RbNaIn₂Br₄ (space group P2/m), fixed KNaIn₂Br₄ cell; DD-PBE0; computed smallest valence-to-conduction band gap at the same k-point: 3.687 eV